First-principles data

DD-r2SCAN predicts that the point defect Cr_Si in alpha-quartz SiO2 (P3_221) (in its lowest form at each charge) (remark: the supercell may bias an open shell's anisotropy; not checked against measurements) has a slope of the formation energy with tensile biaxial strain in the (001) plane (charge 0) of -23 meV/%, a slope of the formation energy with tensile strain under uniaxial stress along [100] (charge 0, minimum over orientations) of -15 meV/% and a slope of the formation energy with tensile strain under uniaxial stress along [100] (charge 0, maximum over orientations) of 1 meV/%.
DFT-HSE06 predicts that F on O's site next to a vacancy of O in monoclinic HfO2 (P21/c) (in its lowest form at each charge) (remark: the pair may not be bound; the supercell may bias an open shell's anisotropy; not checked against measurements) has a slope of the formation energy with tensile biaxial strain in the (001) plane (charge +2, Fermi level at the valence band top) of 54 meV/% and a slope of the formation energy with tensile strain under uniaxial stress along [100] (charge +2, Fermi level at the valence band top) of 69 meV/%.
DD-r2SCAN gives a nearest-neighbor Zn_Ga–Zn_Ga pair in InGaZnO4 (P2/m) (with its cations ordered, in its lowest form at each charge) (remark: the supercell may bias an open shell's anisotropy; not checked against measurements) a slope of the formation energy with tensile biaxial strain in the (001) plane (charge 0) of -42 meV/% and a slope of the formation energy with tensile strain under uniaxial stress along [100] (charge 0) of -11 meV/%.